First-principles data

hydroxylated monoclinic HfO2(-111), with 2.3 terminal OH and 2.3 bridging OH per nm², HfCl4 adsorbed on a full inhibitor layer of aniline (bound by aniline + OH* → C6H6N* + H2O; 4.6 per nm²), 1.31 nm² cell by ωB97M-V//r²SCAN+rVV10 (remark: not checked against measurements) -> molecular E_ads, negative for exothermic adsorption -0.44 eV
clean TiN(100) surface, MoO2Cl2 adsorbed on a full inhibitor layer of butylsilane (bound by SiH3(nBu) → SiC4H11* + ½ H2; 5.6 per nm²), less one molecule per cell,, 1.78 nm² surface unit cell by rev-vdW-DF2//r²SCAN+rVV10 (remark: not checked against measurements; it binds more strongly between the inhibitors) -> molecular E_ads, negative for exothermic adsorption -0.41 eV